Relaxed structures from a DFT study of these cases:
- perovskite BaTiO3 with 1 Ti vacancy and 2 O vacancies in 8 formula units; lowest arrangement found, stress-free
- rock-salt BaO; stress-free

They can include metastable forms, forms that only their symmetry keeps from distorting, and reference structures, such as a clean host or a free molecule. Many lattices were held, and may come from another functional. Learned potentials proposed many of the starting structures, and made any amorphous part.

A crystal, started in the perovskite structure (Ba8Ti7O22), relaxed in PBEsol with the lattice free:
{"group": "Cm", "cell": {"a": 11.196, "b": 11.257, "c": 8.094, "beta": 90.12}, "sites": [["Ba", "2a", 0.0079, 0.5, 0.4926], ["Ba", "2a", 0.0084, 0.5, 0.9726], ["Ba", "2a", 0.4978, 0.5, 0.9878], ["Ba", "2a", 0.4986, 0.5, 0.4817], ["Ba", "4b", 0.2596, 0.2541, 0.4886], ["Ba", "4b", 0.2605, 0.2545, 0.979], ["O", "2a", 0.244, 0.5, 0.96], ["O", "2a", 0.2442, 0.5, 0.5037], ["O", "2a", 0.2587, 0, 0.9706], ["O", "2a", 0.2601, 0, 0.4688], ["O", "4b", 0.0156, 0.2524, 0.9821], ["O", "4b", 0.0169, 0.254, 0.4684], ["O", "4b", 0.1305, 0.3676, 0.731], ["O", "4b", 0.1345, 0.1229, 0.7268], ["O", "4b", 0.143, 0.1302, 0.2257], ["O", "4b", 0.3841, 0.3656, 0.232], ["O", "4b", 0.3851, 0.1275, 0.7286], ["O", "4b", 0.3871, 0.3742, 0.7313], ["O", "4b", 0.3987, 0.1198, 0.2253], ["Ti", "2a", 0.2499, 0, 0.7447], ["Ti", "2a", 0.258, 0, 0.2428], ["Ti", "2a", 0.2639, 0.5, 0.7313], ["Ti", "4b", 0.0108, 0.2541, 0.7406], ["Ti", "4b", 0.4948, 0.2607, 0.2358]]}
